Computed values

CeRu2Al (Fm-3m); r²SCAN; mass density 9.16 g cm⁻³; cohesive energy E_c 5.50 eV per atom; DOS at the Fermi level 0.562 per eV per atom